DFT results

## Y3ScH4 (Fm-3m)
DFT-r2SCAN results
formation energy: -0.56 eV/atom

## FeS (P321)
DFT-r2SCAN results
max. AM spin splitting: 0.60 eV
mean altermagnetic spin-splitting energy ⟨ΔE⟩: 0.059 eV
energy by which the lowest altermagnetic ordering is favored over its best non-AM competitor: 68.0 meV per magnetic atom

## Ba3NiO4 (R3c)
r2SCAN+U results
D_calc: 5.99 g cm⁻³
energy above the convex hull of competing phases: 30 meV atom⁻¹

## ZrIn3 (I4/mmm)
DFT-r2SCAN results
average volume per atom: 22.3 A^3/atom

## RbGeF3 (R3m)
DFT-PBE results
formation energy: -2.42 eV/atom

## SrCdSb2 (Imm2)
DFT-HSE06 results
calculated smallest direct band-gap energy Eg,dir: 0.52 eV

## KCu4Te3S (R-3m)
DFT-r2SCAN results
D_calc: 4.73 g cm⁻³
crystal binding energy relative to isolated atoms: 3.24 eV/atom
Fermi-level density of states: 0.51 per eV per atom

## Li7VF9 (Cm), element: V
PBEsol+U+V (U and V by linear response) results
DFT+U+V bandgap Eg (PBEsol functional): 5.40 eV

## LiMnP (P4/nmm)
DFT-r2SCAN results
current spin polarization along the optimal direction: 0.0 %
max. AM spin splitting: 0.00 eV
mean altermagnetic spin-splitting energy ⟨ΔE⟩: 0.000 eV

## Li5CuSe3 (Imm2)
DFT-HSE06 results
net magnetic moment μ: 0.00 μB/atom

## Mg3Ag (Fm-3m)
DFT-r2SCAN results
formation energy: -0.08 eV/atom

## Mo9O21(PO4) (P1)
r2SCAN+U results
calculated Eg: 0.59 eV

## FeTiN2 (R-3m)
DFT-r2SCAN results
calculated Eg: 0.00 eV

## KIO4 (I41/a)
r2SCAN+rVV10 results
D_calc: 3.84 g cm⁻³
crystal binding energy relative to isolated atoms: 3.10 eV/atom
observed: density 3.618 g/cm³ (tetragonal, 288 K)

## Tl3CrCl5 (P4bm)
r2SCAN+U+rVV10 results
maximum on-site magnetic moment: 3.37 μB
saturation magnetisation μ_0M_s: 0.00 T
ferromagnetic stabilization energy relative to the lowest competing magnetic order: -4 meV per magnetic atom

## MnFeO2 (C2/m), start: r²SCAN
spin-polarised G₀W₀@r2SCAN results
E(lowest empty d) − E_CBM (G0W0, r2SCAN starting point): 0.77 eV